{"compound": "free-standing (011) slab of monoclinic (P21/c) HfO2 with 8 cation layers", "system": "without adsorbed species", "method": "one-shot HSE06 on r2SCAN+rVV10 orbitals and geometries", "remark": "not checked against measurements; the k-mesh can miss a band edge", "electron affinity E_vac − EC (bulk EC, avg. of both faces) [eV]": 1.35}
{"compound": "free-standing (-111) slab of monoclinic (P21/c) Hf0.5Zr0.5O2 with 5 cation layers", "system": "Hf and Zr on alternating planes, each surface covered with 2 H2O per 44 Å² cell", "method": "one-shot HSE06 on r2SCAN+rVV10 orbitals and geometries", "remark": "not checked against measurements; sensitive to the arrangement of H; the k-mesh can miss a band edge", "electron affinity χ referenced to the bulk CBM on the side with the higher vacuum level [eV]": 1.89, "electron affinity from the bulk CBM at the surface with the lower vacuum level [eV]": 1.83}